Computed values

Zr2TaN3 (C2/m) by DFT (r2SCAN) -> lattice constant a 5.536 Å, lattice constant c 3.196 Å, density 9.742 g/cm³, mean distance to the nearest neighbour 2.239 Å, mean distance from Zr to its 6 nearest neighbours 2.269 Å
HfCu2 (P6/mmm), +1.5% biaxial strain in the (0001) plane by DFT (r2SCAN) -> lattice constant a 4.288 Å, lattice constant c 2.828 Å, density 11.27 g/cm³, mean distance to the nearest neighbour 2.593 Å, shortest distance from Cu to its first shell of neighbours 2.475 Å, longest distance from Cu to its first shell of neighbours 2.475 Å